[ωB97X-D3(BJ)] gaseous GeMe3(OMe), name: methoxytrimethylgermane: Ge partial atomic charge (Hirshfeld) = 0.47 e, least positive partial charge on a single methyl ligand from Hirshfeld population analysis = -0.09 e, Hirshfeld charge per methyl ligand (most positive value) = -0.07 e, total Hirshfeld charge of the OCH₃ ligand = -0.22 e
[ωB97X-D3(BJ)] gaseous GeH2(OH), name: dihydrido(hydroxo)germanium: Ge partial atomic charge (Hirshfeld) = 0.28 e, least positive Hirshfeld partial charge on a single terminal hydrogen at the germanium center = -0.06 e, highest Hirshfeld atomic charge of a terminal hydrogen bound to the central germanium = -0.05 e, total Hirshfeld charge on the hydroxido ligand = -0.17 e, Hirshfeld ρs(Ge) = 0.74, min ρ_spin(terminal H on central Ge, Hirshfeld) = 0.07
[ωB97X-D3(BJ)] gaseous GeCl2(NH3)⁻, doublet, in loosely held pieces, anion of: amminedichlorogermanium: Ge partial atomic charge (Hirshfeld) = -0.18 e, Hirshfeld partial charge on each chlorine atom = -0.37 e, Hirshfeld ρs(Ge) = 0.84, Hirshfeld spin population on each Cl atom = 0.07
[ωB97X-D3(BJ)] gaseous GeMe3(OSiH3), name: trimethyl(siloxy)germane: Ge partial atomic charge (Hirshfeld) = 0.49 e, Hirshfeld charge per methyl ligand = -0.07 e, Hirshfeld charge on the siloxo ligand = -0.28 e
[ωB97X-D3(BJ)] gaseous GeH(SiH3)⁺, doublet, rearranged, cation of: hydrido(silyl)germanium: Ge partial atomic charge (Hirshfeld) = 0.54 e, Hirshfeld ρs(Ge) = 0.88
[ωB97X-D3(BJ)] gaseous GeMeI3⁺, doublet, rearranged, cation of: triiodo(methyl)germane: Ge partial atomic charge (Hirshfeld) = 0.34 e, algebraically smallest Hirshfeld charge of an individual iodine atom = 0.10 e, highest Hirshfeld charge on any I atom = 0.24 e, Hirshfeld ρs(Ge) = 0.01, minimum Hirshfeld spin population on any I atom = -0.01, max. Hirshfeld spin on any one I atom = 0.50
[ωB97X-D3(BJ)] gaseous Ge(OEt)3⁺, singlet, cation of: triethoxogermanium: Ge partial atomic charge (Hirshfeld) = 0.83 e, Hirshfeld charge on each ethoxo ligand = 0.06 e
[ωB97X-D3(BJ)] gaseous GeH2(NHMe2)⁻, doublet, in loosely held pieces, anion of: (dimethylamine)dihydridogermanium: Ge partial atomic charge (Hirshfeld) = -0.54 e, Hirshfeld ρs(Ge) = 0.90
[ωB97X-D3(BJ)] gaseous GeHI3⁺, doublet, rearranged, cation of: triiodogermane: Ge partial atomic charge (Hirshfeld) = 0.32 e, H partial atomic charge (Hirshfeld) = 0.02 e, algebraically smallest Hirshfeld charge of an individual iodine atom = 0.13 e, highest Hirshfeld charge on any I atom = 0.26 e, Hirshfeld ρs(Ge) = 0.01, Hirshfeld ρs(H) = 0.00
[ωB97X-D3(BJ)] gaseous GeMe(vinyl)⁻, doublet, anion of: methyl(vinyl)germanium: Ge partial atomic charge (Hirshfeld) = -0.30 e, Hirshfeld charge on the CH₃ ligand = -0.28 e, sum of Hirshfeld atomic charges over the vinyl group = -0.42 e, Hirshfeld ρs(Ge) = 0.71, CH3 spin population (Hirshfeld) = 0.07, Hirshfeld spin density on the vinyl ligand = 0.22
[ωB97X-D3(BJ)] gaseous Ge(dmamp), name: (1-dimethylamino-2-methyl-2-propoxo)germanium: Ge partial atomic charge (Hirshfeld) = 0.01 e, Hirshfeld charge on the 1-dimethylamino-2-methyl-2-propoxo ligand = -0.01 e, Hirshfeld ρs(Ge) = 0.81, Hirshfeld spin population on the 1-dimethylamino-2-methyl-2-propoxo ligand = 0.20
[ωB97X-D3(BJ)] gaseous Ge(tBu)Cl3⁺, doublet, cation of: (tert-butyl)trichlorogermane: Ge partial atomic charge (Hirshfeld) = 0.49 e, tBu group charge (Hirshfeld) = 0.51 e, Hirshfeld partial charge on each chlorine atom = 0.00 e, Hirshfeld ρs(Ge) = 0.20, Hirshfeld spin population on the tert-butyl ligand = 0.60, Hirshfeld spin population on each Cl atom = 0.07